Calculated properties

SevenNet-0 (machine-learned potential) gives Zn2HfSe4 [I-42m] (remark: without LO-TO splitting) a highest Γ-point phonon frequency of 224 cm-1.
PBEsol gives CsAgO [I4/mmm, no. 139] a modulus of rigidity (Hill average) of 8.98 GPa, a Young's modulus (Voigt–Reuss–Hill average) of 24.01 GPa, a C11 of 40.62 GPa, a C12 of 17.15 GPa and a C13 of 14.74 GPa.
HSEsol gives Ba2PtNiSb2 [P-6m2, no. 187] a DOS near E_F (about ±0.2 eV) of 0.584 states/eV per atom, a spin polarisation of the electronic states near the Fermi level of -29.38 % and a largest local spin magnetic moment μ_spin of 0.090 μ_B.
PET-OMat-S (machine-learned potential) gives RbGeBi [P63mc, no. 186] a heat of formation of -0.14 eV/atom.
r2SCAN+D3(BJ) predicts that FeN3O3Br [P63mc, no. 186] (3 GPa) has a calculated E_g of 1.40 eV.
PET-OMat-S (machine-learned potential) predicts that NiAgSn8 [C222, no. 21] has a heat of formation of -0.05 eV/atom.
PBEsol gives Tl2Cu2STe [Amm2, no. 38] a heat of formation of -0.11 eV/atom.
r2SCAN gives Ni3GeSe4 [Amm2, no. 38] a DOS near E_F (about ±0.4 eV) of 0.798 states/eV per atom and a relative energy vs. I-42m ordering of 27.10 meV atom⁻¹.
rev-vdW-DF2 predicts that HfZrSeTe5 [Pm] has a heat of formation of -0.73 eV/atom.
LDA gives C6H8N3S5Re [P-1] an average volume per atom of 12.3 A^3/atom.
r2SCAN predicts that Ni2GeS4 [Fd-3m] (+1.5% biaxial strain in the (001) plane) has an average volume per atom of 16.8 A^3/atom.
LDA predicts that W2Re2S7Se [P3m1] (at 2 GPa) has a DOS near E_F (about ±0.4 eV) of 0.479 states/eV per atom.
HSE06 predicts that Cd3HgS4 [Amm2] (+0.75% biaxial strain in the (010) plane) has a calculated E_g of 1.73 eV.
PBEsol+DMFT gives Ti5Fe4Au [P4/mmm, no. 123] a largest screened d-shell local moment in the paramagnetic phase of 0.162 μ_B, a largest unscreened (instantaneous) d-shell local moment of 1.691 μ_B and a quasiparticle mass renormalization of 1.249.
PET-OMat-S (machine-learned potential) predicts that Sc2PdAg [Fm-3m] has a longitudinal sound velocity v_l (polycrystalline) of 4.402 km/s, a transverse sound velocity v_t of the polycrystalline aggregate of 1.980 km/s and an elastic-constant Debye temperature T_D of 248.3 K.
r2SCAN gives SrPbZnSb2 [Cmc21, no. 36] (using the SrSnZnSb2 cell parameters) a DOS near E_F (about ±0.2 eV) of 0.057 states/eV per atom.
PBEsol gives Au2Cu2O3 [I41/amd, no. 141] a spin polarisation of the electronic states near the Fermi level of 4.10 %.
SevenNet-l3i5 (machine-learned potential) gives Ru3RhCo6 [P3m1, no. 156] (+1.5% strain applied along the [1-100] axis) an average volume per atom of 12.5 A^3/atom.
MS1 predicts that PbSiGe2 [Amm2, no. 38] has an average volume per atom of 26.1 A^3/atom.
PBEsol gives ScPt6Ag [P4/mmm] a compression modulus of 232 GPa.
SCAN+rVV10 gives CsNaZnS2 [C2/c, no. 15] (+1.5% strain applied along the [100] axis) a calculated smallest direct gap of 2.963 eV.
SevenNet-0+D3(BJ) (machine-learned potential) predicts that Ag2MgCl2Br2 [Cmmm, no. 65] has a lowest ω_opt(Γ) (< 0 if imaginary) of 17.71 cm-1.
PBEsol predicts that Sr6Ga2O [Fm-3m] has a lowest ω_opt(Γ) (< 0 if imaginary) of -56.39 cm-1.
HSE06+BSE gives Pb2Si3O8 [C2/m, no. 12] a binding energy of the first direct exciton of 0.675 eV, a lowest bright exciton energy of 4.143 eV and a refractive index n at 589 nm with electron-hole interaction of 2.046.